Calculated properties

Within r2SCAN, ScMoSi (Pnma) is found to have a mean atomic volume of 17 Å³ per atom.

tetragonal BaIrSi (#129) was studied in r2SCAN+rVV10 (remark: the magnetic order is undecided), where its largest local moment equals 0.05 μ_B, its magnetisation μ0M equals 0.05 T and its magnitude of the spin polarization at the Fermi level equals 48 %.